1. Sr₂ErCu₂GaO₇ [Ima2, #46]: r²SCAN cell volume per atom 13 Å^3/atom